Simulation summary

Q: What does r2SCAN+rVV10 give for (001)-oriented polar orthorhombic Hf0.5Zr0.5O2 (space group Pca2_1) between short-circuited (110)-oriented tungsten electrodes (single-domain ordered alloy film of 8 cation planes at a biaxial strain of -2%, atomically sharp contacts to bcc tungsten strained to match it, polarization with respect to the cubic fluorite phase) (remark: this method missed its lab check; includes any change in the interface's bonding)?
A: The change in the electron barrier on polarization switching (pointing away from the electrode minus toward it) is -0.39 eV and the effective screening length is -0.027 Å.